Within optB88-vdW//r2SCAN+rVV10, the reaction ZrCp(NMe2)3 → Zr(NMe2)3* + C5H5* (ZrCp(NMe2)3 = (cyclopentadienyl)tris(dimethylamido)zirconium) on clean (100)-oriented TiN surface (A = 1.16 nm² per cell) (remark: r2SCAN+rVV10 missed its lab check on barriers; crowded by its periodic images; from a constrained structure, not a true saddle) is found to have an energy barrier with respect to the adsorbed state of 1.08 eV.